[r2SCAN meta-GGA] a-InGaZnO4 (cooling rate 3 K/ps), O atom (bonded to 1 In, 1 Ga and 1 Zn; 2.41 Å from the defect) at an O vacancy holding two H (charge 0; as two H on metals; the missing O was bonded to 1 In, 1 Ga and 2 Zn; nearest metals Ga at 1.9 Å, Zn at 2.2 Å, In at 2.4 Å, Zn at 2.5 Å and Ga at 3.5 Å) (remark: such values missed their lab check; a learned potential made the glass): nuclear quadrupole coupling constant C_Q of ¹⁷O = 5.56 MHz, ηQ = 0.38